DFT results

In6As5Sb in C2, neutral In-on-As antisite (site 4 of 5), 36-atom cell, from the pure elements; r2SCAN; formation enthalpy 2.08 eV
BaCu2Si in R-3m, V_Cu[0] center, 32-atom cell, from the pure elements; PET-OMAD-S (machine-learned potential); formation enthalpy 0.58 eV
ScCoAl5 in P4/mmm, Al_Sc[0] center, 28-atom cell, from the pure elements; r2SCAN; formation enthalpy 3.09 eV
Ti5TaAl6 in Cmmm, Al_Ti[0] center (next to 8 Al, 1 Ta and 3 Ti), 36-atom cell, from the pure elements; PBEsol; formation enthalpy 0.26 eV
RuPdZnGa in F-43m, Ru_Zn[0] center, 32-atom cell, from the pure elements; PBEsol; formation enthalpy 2.04 eV
Tl2MnSiSe4 in I-42m, Tl_Si[0] center, 32-atom cell, from the pure elements; MACE-MPA-0 (machine-learned potential) (remark: not the ground state); formation enthalpy 1.22 eV
ordered Hg0.8Zn0.2Se0.2Te0.8 in I-4, Te_i[0] center, 30-atom cell, from the pure elements; OFR2 (remark: doubtful: it includes the strain energy of another functional's geometry); formation enthalpy 1.35 eV
Nb2CN in P-6m2, C_N[0] center, 32-atom cell, from the pure elements; vdW-DF-C09 (remark: doubtful: it includes the strain energy of another functional's geometry); formation enthalpy 2.09 eV